* [Ni(C₄H₂O₄)(H₂O)₅](aq), octahedral, triplet, ligand bound by 1 carboxyl O; ligand, in any protonation state: maleate: ωB97M-V/SMD//B3LYP-D4 with no outer waters Wiberg bond order from Ni to the ligand's carboxyl O 0.19, lowest Wiberg bond order from Ni to water 0.15, highest Wiberg bond order from Ni to water 0.17